Computed values

Task: estimate the PBEsol on HSE06 geometries result for the O–F complex (O_N–F_i) in wurtzite GaN (charge +1, spin 1/2, about C1 symmetry, nucleus: Ga with 4 N at 1.89 to 1.95 Å, 1.89 Å from the atom with the most spin) (remark: this charge is never the stable one).
Answer: quadrupole coupling eQVzz/h of ⁶⁹Ga 16.8 MHz and net spin on the atom (in its Voronoi cell) 0.001 electrons